r²SCAN+rVV10 predicts that the etch step *Zr + *OH + HBr(g) → *Zr-Br + H2O(g) (HBr turning OH into H2O; once the site has reacted with 1 HBr) on pristine monoclinic ZrO2(001) (1.07 nm² surface cell) (remark: other bonds change too; the surface is metastable, as it has a lower form) has a zero-point correction ΔE_ZPE to the energy of reaction from isolated reactants to isolated products of 0.07 eV.
r²SCAN+rVV10 predicts that the etch step I(g) → I (on its neighbour Si and a further Si), with the surface's Si-Si parted (the first reaction of I• near the Si-Si back bond of (*Si)2(*SiH)SiI) on Si(100)(2×1)-H, one H atop each dimer atom (1.18 nm² surface cell) (remark: without the halogen atom's spin-orbit coupling) has a zero-point vibrational energy correction to the reaction energy, separated reactants to product of -0.01 eV.
r²SCAN+rVV10 gives the etch step (*Ge)2(*GeCl)GeCl + F(g) → (*Ge)2GeClF + *GeCl• (F• breaking the Ge-Ge dimer bond) on Ge(100)-(2×1), with one Cl on each dimer atom (1.28 nm² cell) a zero-point vibrational energy correction to the reaction energy, separated reactants to product of 0.05 eV.
r²SCAN+rVV10 gives the reaction In-O + HBr → In-Br + H-O of one molecule with one In-O bond in a-InGaZnO4 (for cleavage of one typical In–O bond of length 2.2 Å, In center bound to 5 O, departing O bound to 2 Zn and 2 In, angles at O of 103°, 104° and 105° to the bond) (remark: a learned potential made the glass; other bonds change too; the molecule falls apart with no barrier) a zero-point contribution to the energy of reaction (referenced to the isolated molecule and pristine glass) of 0.17 eV.